Computed values

Ga₂SiS [No. 122]
functional: GAM
volume: 22.9 Å³/atom

Ga₄Ba₃O₉ [No. 166]
functional: DD-r²SCANH
calculated band gap: 4.83 eV